DFT results

HSE06 run on Si₂N₂O in Cmc2₁, no. 36, Ni_Si center, q = 0, S = 2, approximate C1 symmetry finished: N↑ − N↓ summed over all N atoms = 1.61 electrons, N↑ − N↓ summed over all Ni atoms = 2.04 electrons, N↑ − N↓ summed over all O atoms = 0.28 electrons, N↑ − N↓ summed over all Si atoms = 0.07 electrons
HSE06 run on cassiterite (SnO₂), (N_O + Zn_Sn) complex, q = -2, S = 1/2, approximately C_2v symmetry finished: N↑ − N↓ summed over all N atoms = 0.94 electrons, N↑ − N↓ summed over all O atoms = 0.07 electrons, N↑ − N↓ summed over all Sn atoms = -0.01 electrons, N↑ − N↓ summed over all Zn atoms = 0.00 electrons